Simulation summary

strontium bismuth niobate (Cmc2₁) / r²SCAN / mass per unit volume: 7.13 g/cm^3 / energy relative to competing phases: -18 meV/atom / cohesive energy: 5.67 eV atom⁻¹ [expt.: density = 7.275 g/cm³ (from XRD lattice parameters)]
yttrium monoselenide (100) deposited on Al₅C₃N (0001) / r²SCAN+rVV10 / d_min (film–substrate): 2.83 Å / interfacial dipole energy: 0.137 eV